Calculated properties

- F diffusion in bulk fcc Ir: r²SCAN (remark: this method missed its lab check) F_Ir–V_Ir pair migration barrier 2.64 eV, ΔE_m, F interstitial 1.59 eV
- cadmium selenide [P6_3mc], substitutional Ca solute on the Cd site at the (0001) deformation fault (I2), charge 0, relative to its site in the bulk: PBEsol on rescaled r²SCAN geometries (VASP) (remark: not checked against measurements) E_seg (cubic stacking, 0.4 Å from the fault midplane toward the cation face) 0.039 eV, E_site (cubic stacking, 3.1 Å from the fault midplane toward the anion face) 0.019 eV
- Si-site vacancy close to the SiO2/4H-SiC interface, model 3 with SiO2 on both polar faces, 5.8 Å into the 4H-SiC from interface 1, the Si face, (0001), of 4H-SiC against SiO2, at a site bonded to 4 C, Fermi level at the VBM of 4H-SiC, against Si: HSE06 (remark: one site in one model; the defect moves or rebonds away from this site; not checked against measurements) formation energy for a defect charge of +2 3.77 eV, formation energy for a defect charge of 0 7.17 eV
- Ru2Al3 [I4/mmm], free-standing (110) slab, 0.44 nm thick,, 2 atomic layers: PBEsol on rescaled r²SCAN geometries (remark: this method missed its lab check on elements' work functions) work function 4.69 eV
- amorphous Ga-Zn oxide (Ga:Zn = 5:1), 12 O atoms (those within 4 Å of the defect) at interstitial H (charge -1; as H on metal; nearest metals Ga at 1.6 Å, Ga at 2.3 Å, Ga at 2.6 Å, Ga at 3.0 Å and Ga at 3.2 Å): r²SCAN (remark: not checked against measurements; a learned potential made the glass; usually not the lowest form at this charge; without the cell's charged background, about 0.2 eV higher per unit of positive charge) mean O 1s binding energy shift in the initial-state approximation, relative to the same atoms without the defect -0.16 eV
- beta-silicon carbide, Pt_i center, charge +2: r²SCAN on-site spring constant k_min of platinum in the most compliant direction 16.1 eV/Å², intermediate principal value of the onsite force-constant tensor Φ_ii of the platinum atom 31.8 eV/Å², on-site force constant of Pt along the stiffest direction 39.9 eV/Å²
- the second transition state in the aqueous cleavage of the Ge-Si bond of GeH(OH)2-SiH3 (a cluster model of SiGe) by water (helped by NH3), 3 further explicit waters, etchant at 1 mol/L, associative path; at this point: Ge-Si breaks: ωB97M-V/SMD//B3LYP-D4 Wiberg index of the scissile Ge–Si bond to the leaving group 0.17, charge of the central Ge in Knizia's intrinsic atomic orbital scheme 1.44 e, q_IAO(leaving Si) -0.28 e
- α-cristobalite SiO2(101) with 4.9 single silanols per nm², band of the antisymmetric N-C stretch of CH3 bonded to N (3 modes per cell) at the reacting site after the step La-O-H* + Hf(NMe2)4 → La-O-Hf(NMe2)3* + HNMe2 (earlier: LaCp3 binds at O-H and loses Cp as CpH, then H2O replaces the grafted group's Cp with OH, releasing CpH (twice)), 1.6 nm² cell: PBEsol (remark: not checked against measurements; another conformer than in r2SCAN+rVV10; other bonds also changed, which the equation doesn't show; the product may have lower forms; rough, from few k-points) IR intensity per cell summed over both in-plane directions 49 km/mol